Computed values

vacant Al site near the interface of SiO₂ on both polar faces of Al₀.₂₅Ga₀.₇₅N, 5.8 Å into the Al0.25Ga0.75N from interface 1, the metal face, (0001), of Al0.25Ga0.75N against SiO2, at a site bonded to 4 N
functional: DFT-HSE06
remark: one site in one model; the defect moves or rebonds away from this site; not converged with the cell's size; an unsure charge correction; this method missed its lab check
defect level (+3/0) above E_V of a-SiO₂: 2.12 eV
depth of the (+3/0) defect level below the conduction band edge of amorphous SiO₂: 5.35 eV

O occupying a subsurface interstitial site under the tetragonal MoSi₂(110) surface with mixed Mo/Si termination, 1.9 O atoms/nm², most stable site up to 2.15 Å deep
functional: r2SCAN+rVV10 on rescaled rev-vdW-DF2 geometries
remark: the same calculation in rev-vdW-DF2 missed its lab check on pure metals; a host atom moved far off its site
absorption energy (μ_O = E(H₂O) − E(H₂), gas-phase references, exothermic negative): 1.42 eV
E − E(O on surface): 2.46 eV

interstitial oxygen close to the interface of o-HfO₂(100) with amorphous SiO₂, 1.2 Å into the amorphous SiO2 from interface 1, bonded to 2 O at charge +2, bonded to 1 Hf + 1 Si at charge -2
functional: HISS
remark: one site in one model; shallow levels aren't counted; includes a wider rearrangement of the stack; the defect moves or rebonds away from this site; its depth differs with its charge
favored charge state at E_F = E_V of orthorhombic HfO₂: 2 e
favoured charge state with the Fermi level at the conduction band edge of orthorhombic HfO₂: -2 e

GaN(10-10), with one F on each top Ga and one H on each top N, surface Ga atom (bonded to 3 N, and to O of the adsorbate; 1.6 Å below the adsorbate-free surface's top heavy atom) beside reacted MoO2Cl2 (turned into Cl2FMoO2 (with F from the slab, on F and Ga)), coverage 1.01 per nm²
functional: r2SCAN ΔSCF on r2SCAN+rVV10 geometries
remark: its lab check passed, but had no case like this; other products may be lower
XPS chemical shift of Ga 2p3/2 from the substrate component: 0.17 eV
Ga 2p3/2 CLS in the initial-state approximation, relative to the substrate peak: -0.10 eV
relaxation contribution to the Ga 2p3/2 chemical shift with respect to the substrate peak: 0.27 eV

amorphous ternary oxide containing indium and zinc in a mole ratio of 1 to 5, Zn atom (bonded to 3 O and 1 H; to 4 O without the defect; 1.89 Å from the defect) at an O vacancy holding two H (charge +2; as one H on metal and a hydroxyl; the missing O was bonded to 4 Zn; nearest metals Zn at 1.7 Å, Zn at 2.0 Å, Zn at 2.2 Å, Zn at 2.6 Å and In at 3.1 Å)
functional: HSE06 on r2SCAN geometries
remark: such values missed their lab check; a learned potential made the glass; includes a lasting rearrangement of the glass
C_Q(⁶⁷Zn): 27.7 MHz

HfZrO4 [Cmmm], Be on Hf's site
functional: r2SCAN with HSE06 band edges
remark: the host's gap may be too narrow; the carriers probably lie mostly on the host's atoms
double donor level (+2/+1) above E_v: 1.01 eV
double donor level (+2/+1) below E_c: 4.28 eV

quartz (silica) [P3₂21], (Vac_Si–P_Si) defect complex, net spin 0 μB at charge -1 and 1 μB at charge -2
functional: DD-r2SCAN
remark: a lower electronic state was found; one charge is never the lowest (negative U); one vibration describes it poorly; such barriers missed their lab check, and real ones can be far lower
classical barrier for electron capture at charge state -1 (configuration-coordinate diagram): 0.08 eV
Marcus-theory energy barrier to electron capture, initial charge -1: 0.07 eV

w-aluminum nitride, (Vac_N–Sc_Al) defect complex, charge +3
functional: DFT-r2SCAN
remark: such values missed their lab check, which had only other elements
initial-state E_B(defective) − E_B(pristine) for Al 2p, averaged over 2 atoms 2.8 Å from the defect center: 2.12 eV
Al 2p XPS binding energy shift from the pristine host (initial-state approximation, one atom 3.0 Å away from the defect center): 1.75 eV
initial-state E_B(defective) − E_B(pristine) for Al 2p, averaged over 2 atoms 3.3 Å from the defect center: 1.15 eV

Hf₂Si₂O₅N₂ glass, reaction Si-O + NH3 → Si-NH2 + H-O of one molecule with one Si-O bond, at the bond with the lowest transition state found
functional: r2SCAN on r2SCAN+rVV10 geometries
remark: barely checked against measurements; a learned potential made the glass; probably about 0.2 eV too low, to judge by coupled cluster on molecules; the search is unsure in glasses with a metal; includes the molecule's move from another atom, where it may react more easily
ΔE‡ relative to the molecule's lowest minimum beside the bond: 1.93 eV

4H-silicon carbide [P6₃mc], (P_Si–C_Si) defect complex, on the quasi-cubic site of Si and the quasi-cubic site of Si, net spin 0 μB at charge +1 and 1 μB at charge 0
functional: DD-r2SCAN
remark: one charge is never the lowest (negative U); from an extrapolated curve; such values missed their lab check
ΔE_rel at q = 0, initial geometry q = +1: 1.14 eV
Huang–Rhys factor for lattice relaxation after the charge-state change +1 → 0, evaluated in charge state 0: 23

an O vacancy with added NH near the interface of Al2O3 on GaN(0001), 0.8 Å into the amorphous Al2O3 from interface 1, the Ga face, (0001), of GaN against Al2O3
functional: DFT-HSE06
remark: one site in one model; a lower structure may be missing; not checked against measurements
passivation reaction energy (negative = exothermic) with N₂ and H₂ molecules as reservoirs, E_F at mid-gap of GaN: -1.75 eV
passivation reaction energy (negative if exothermic) from NH3, releasing H2 (Fermi level at mid-gap of GaN): -0.64 eV

the reaction SiH3N(CH3)2* → N(CH3)2* + SiH3* on Ni/Si-terminated NiSi(111) precovered with 2.6 PF3 per nm², 1.16 nm² cell
functional: r2SCAN+rVV10//rev-vdW-DF2
remark: the same calculation in rev-vdW-DF2 missed its lab check on clean surfaces' barriers; the saddle has no imaginary mode on a rigid slab; the layer rearranges into a higher form than its reference, and a lower one may exist
E_TS − E(gas-phase reactant): -1.15 eV